Calculated properties

## orthorhombic AlAuNbTi (space group #47)
DFT-r2SCAN results
mean Bader charge (Ti): 1.23 e
mean Bader charge (Nb): 0.31 e
mean Bader charge (Au): -2.13 e
mean Bader charge (Al): 0.60 e

## monoclinic CCo$_{2}$In$_{2}$La$_{2}$ (space group #12)
DFT-r2SCAN results
mean Bader charge (La): 1.50 e
mean Bader charge (Co): -0.48 e
mean Bader charge (In): -0.40 e
mean Bader charge (C): -1.24 e